First-principles data

## low quartz SiO2(0001) with 9.7 F per square nanometre, etch step (*O)SiF3 + Cl(g) → *O• + SiClF3(g) (Cl• breaking the last Si-O back bond, from the Si side; once the site has reacted with 1 HF), A = 1.44 nm² per surface cell
transition-state theory on HSE06-D3(BJ)//r²SCAN+rVV10 results
remark: this method missed its lab check on barriers; semilocal DFT tends to lower or remove radicals' barriers
common logarithm of the elementary-step rate constant in s⁻¹ at 25 °C, referenced to the adsorbed state: -15.0
common logarithm of the elementary-step rate constant in s⁻¹ at 250 °C, referenced to the adsorbed state: -3.4